| Compound | Symmetry | Theory | Result |
|---|---|---|---|
| Cu6TaNbTe8 | P-4m2 | r2SCAN+rVV10 | electrons per atom (filled shells, Cu 3d) 9.8; band centre from the valence band top (filled shells, Cu 3d) -2.57 eV; electrons per atom (filled shells, Ta 5d) 4.1; band centre from the valence band top (filled shells, Ta 5d) -2.66 eV; electrons per atom (filled shells, Nb 4d) 4.4; band centre from the valence band top (filled shells, Nb 4d) -2.57 eV |
| strontium lanthanum chromium oxide SrLa₄Cr₅O₁₅ | C2/m | r2SCAN+U | mean Bader charge (Sr) 1.63 e; mean Bader charge (La) 2.16 e; mean Bader charge (Cr) 1.91 e; mean Bader charge (O) -1.32 e |
| sodium calcium hafnium hydride Na₂CaHfH₈ | I-4 | r2SCAN | quadrupole coupling size (Hf) 1552 MHz; highest NQR line (Hf) 333 MHz |
| LaOSe | Cmce | r2SCAN | electron mass (along c) 0.34 m_e; electron mass (along b) 0.35 m_e; electron mass (along a) 15 m_e |
| MoCu₅ intermetallic | P4/mmm | r2SCAN | formation energy 0.1 eV per atom |
| Tl₂NpTe₂O₈ | P-1 | r2SCAN+U | volume 19 Å³ per atom |
| chalcopyrite CuAlSe₂ | I-42d | r2SCAN | field gradient Vzz (Cu) 0.76 ×10²¹ V/m²; field gradient's asymmetry (Cu) 0.00; quadrupole coupling size (Cu) 4.05 MHz; highest NQR line (Cu) 2.02 MHz; field gradient Vzz (Al) -0.164 ×10²¹ V/m²; field gradient's asymmetry (Al) 0.00 |
| AlHf3N2 | P63/mmc | r2SCAN | states at the Fermi level per eV per atom of its element (Al 3p) 0.083; states at the Fermi level per eV per atom of its element (Hf 5d) 0.47; states at the Fermi level per eV per atom of its element (N 2p) 0.066 |